First-principles data

According to PBEsol, delafossite InCuO2 has a κl,avg (300 K) of 27.75 W m⁻¹ K⁻¹, an in-plane (⊥ c) lattice thermal conductivity at 300 K of 24.27 W m⁻¹ K⁻¹, a κph ∥ c at 300 K of 34.70 W m⁻¹ K⁻¹ and an average lattice thermal conductivity of the isotopically pure crystal at 300 K of 28.41 W m⁻¹ K⁻¹.
At the MACE-MPA-0 (machine-learned potential) level, RbSiH2 in C2 shows a V/N of 22.7 A^3/atom.
At the PBEsol0 level, As6 Ga8 P1 Sb1 in R3m shows a computed electronic band gap of 1.04 eV.
According to PET-OMat-S (machine-learned potential), HfAuCu4 in F-43m (-1% biaxial strain in the (001) plane) has a frequency of the lowest Γ-point optical mode (negative values denote imaginary frequencies) of 98.35 1/cm.
At the r2SCAN level, Hf1 Li3 Ti2 in P4/mmm shows a V/N of 17.2 A^3/atom.
According to r2SCAN, RbYSSe in R3m has an E_f of -2.11 eV atom⁻¹.
At the SevenNet-l3i5 (machine-learned potential) level, Cl6 Li1 Ru1 in R-3 (remark: not the ground state) shows a bulk modulus B0 of 12 GPa.
At the DSH level, N1 O1 P1 in P32 shows a computed direct gap Eg,dir of 9.127 eV.
At the rVV10 level, Bi4S3 in R-3m (on the lattice of Bi4Se3) (remark: without LO-TO splitting) shows a highest phonon wavenumber at q = 0 (without LO–TO splitting) of 216 1/cm.
According to vdW-DF3-opt1, Au1 Ga1 Mg4 in I422 has a V/N of 19.9 A^3/atom.
According to N12, Ga1 Zn1 Zr6 in P-6m2 has an E_f of -0.23 eV atom⁻¹.
At the PBEsol level, Mn1 P2 in P6/mmm (remark: not the ground state) shows a V/N of 12.8 A^3/atom.